AlB2N3 (Amm2) | rVV10 | volume 10.6 Å³/atom
galena (PbS) (Fm-3m) | DFT-PBEsol | energy of formation -0.56 eV/atom; vs measured: formation enthalpy = -100 kJ/mol (298 K)
ordered Mg0.5Zn0.5O (P3m1), shear strain of +4.5% between the [1-100] and [11-20] directions | DFT (LDA) (remark: doubtful) | lowest optical phonon at the zone centre (negative if imaginary) 123.3 cm⁻¹
MoTi2CN2 (P-3m1), uniaxial strain ∥ [1-100]: +0.8% | DFT-PBEsol | density of states within about 0.4 eV of the Fermi level 0.402 states/eV per atom | energy relative to the unstrained cell 0.777 meV/atom | uniaxial stress, positive in tension 3.405 GPa
cobalt nickel silicide (CoNi2Si6) (Immm), ε = +2% along [100], all other strain components zero | DFT-PBEsol | mean distance to the nearest neighbour 2.313 Å | shortest distance from Si to its first shell of neighbours 2.301 Å | longest distance from Si to its first shell of neighbours 2.342 Å
VWS2Se2 (P-6m2) | DFT-PBE | density of states within about 0.2 eV of the Fermi level 0.428 states/eV per atom | spin polarisation near the Fermi level -41.43 % | largest spin moment on one atom 0.589 μB
yttrium indium nitride (YInN2) (P3m1) | PET-MAD-S 1.6+D3(BJ) (machine-learned potential) | energy of formation -1.06 eV/atom
Fe (Fm-3m) | DFT (LDA) (remark: doubtful) | density of states within about 0.2 eV of the Fermi level 1.564 states/eV per atom | mean Fermi velocity 3.877 10⁵ m/s | shear modulus (Hill average) 207.2 GPa | Young's modulus (Hill average) 519.2 GPa | elastic constant C11 517.1 GPa | elastic constant C12 267.5 GPa; vs measured: Fe (α, Im-3m): Young's modulus = 200 GPa; Fe (α, bcc, Im-3m): shear modulus = 84 GPa